DFT results

Hf1 Mg2 O6 Zr1 (#225) by GGA-PBEsol (remark: doubtful) → reciprocal of the direction-averaged inverse hole effective mass 1.610 m0
O4 Si1 Sn1 (#5), uniaxial [001] strain of +3% by MS2 (remark: doubtful) → reciprocal of the direction-averaged inverse hole effective mass 6.268 m0
Sn4S7Se (Pm), +1.5% uniaxial strain along [100] by PBE+D3(BJ) (remark: doubtful) → reciprocal of the direction-averaged inverse hole effective mass 0.676 m0
LiH2OCl (Cmcm) by PBEsol+D3 (remark: doubtful) → reciprocal of the direction-averaged inverse hole effective mass 1.341 m0
Br2 Cs1 H2 Rb3 (#139) by LDA → reciprocal of the direction-averaged inverse hole effective mass 1.118 m0, Voigt–Reuss–Hill shear modulus 8.72 GPa, Hill-averaged Young's modulus 22.41 GPa, second-order elastic constant C11 41.76 GPa, second-order elastic constant C12 4.90 GPa
Ga2Al3P3As2 (Cm), -4.5% biaxial strain in the (100) plane by PBE+D3 (remark: doubtful) → reciprocal of the direction-averaged inverse hole effective mass 0.251 m0
Ga3PAs2 (P3m1), at 6 GPa by GLLB-SC → reciprocal of the direction-averaged inverse hole effective mass 0.210 m0
Al1 B1 N2 (#156) by GGA-PBE → reciprocal of the direction-averaged inverse hole effective mass 0.878 m0